Simulation summary

Q: What does r2SCAN+rVV10 give for a surface Mo atom (bonded to 10 Mo, and to Cl and Mo of the adsorbate; level with the adsorbate-free surface's top heavy atom; one of 2 alike) beside intact adsorbed MoCl5 on Mo(110) (clean surface) (adsorbed at a surface density of 0.89 × 10¹⁴ per cm²) (remark: may be in another magnetic state; at best metastable, as a reacted form is lower)?
A: The shortest Mo–Mo bond is 2.64 angstrom, the max. Mo-Mo bond distance is 3.19 angstrom, the Mo–Cl(ads) bond length is 2.52 angstrom and the length of the Mo–Mo bond to the adsorbate is 2.59 angstrom.